{"formula": "GeB4CO6", "sg": "No. 216", "xc": "r2SCAN meta-GGA", "magnetization M [μ_B/atom]": 0.00}
{"formula": "orthorhombic VPO4", "sg": "No. 63", "case": "double counting: following, bands: pbesol, kelvin: 600", "xc": "PBEsol+DMFT at 600 K, paramagnetic", "theoretical energy gap of the paramagnetic state from dynamical mean-field theory [eV]": 1.8, "maximum persistent local magnetic moment along one axis in the paramagnetic state (DMFT) [μB]": 1.98, "largest single-axis instantaneous local moment from dynamical mean-field theory [μB]": 2.16}